Computed values

crystal & symmetry & theory & result \\
\hline
K$_{3}$FeIn$_{2}$O$_{6}$ & C2/m & r2SCAN+U & energy above hull (E$_{hull}$) 59 meV per atom; density 4.99 g/cm³ \\
TlCdCl$_{2}$F & P2$_{1}$/m & r2SCAN+rVV10 & energy above hull (E$_{hull}$) 42 meV per atom; crystal binding energy relative to isolated atoms 3.09 eV/atom; density 5.59 g/cm³; formation energy with SOC -1.610 eV/atom \\
Ti$_{4}$CuN$_{2}$ & Cmcm & r²SCAN & volume-normalized absorption cross section of a small nanosphere in water (400–700 nm) 16 μm²/μm³; volume-normalized absorption cross section of a small nanosphere in water (700–1350 nm) 5.0 μm²/μm³ \\
RhIrAl$_{2}$ & Fm$\bar{3}$m & r²SCAN & volume-normalized absorption cross section of a small nanosphere in water (400–700 nm) 17 μm²/μm³; volume-normalized absorption cross section of a small nanosphere in water (700–1350 nm) 6.6 μm²/μm³ \\
YAgTeS & P2$_{1}$ & r2SCAN+rVV10 & modulus of elasticity in shear 27.3 GPa; Young's modulus (Y) 71.1 GPa; ν 0.30; density 5.85 g/cm³; incompressibility K 59.9 GPa; universal anisotropy 0.46 \\
PdBiSb & P4/nmm & r2SCAN+rVV10 & reflectivity (450 nm) 69 %; reflectivity (550 nm) 68 %; reflectivity (633 nm) 64 %; reflectivity (650 nm) 65 % \\
YSc2Au4Si4 & Immm & r²SCAN & Si 3p PDOS per atom integrated over occupied states 3.3; band center ε_3p − E$_{F}$ of occupied Si states -3.95 eV \\
BaCu$_{4}$Al$_{2}$ & I4/mcm & r²SCAN & interband ε$_{2}$ at 3 eV 11; interband ε$_{2}$ at 5 eV 4.9 \\